Computed values

1. orthorhombic Sr2Ta2O7(010) grown on orthorhombic Au2O3(110): r2SCAN+rVV10 work of separation 1.20 J/m², interface dipole -1.06 eV
2. Fm-3m CoSi2(111) on Fd-3m Si(111): r2SCAN+rVV10 (remark: this method failed a lab check: work of separation) work of separation 2.91 J/m²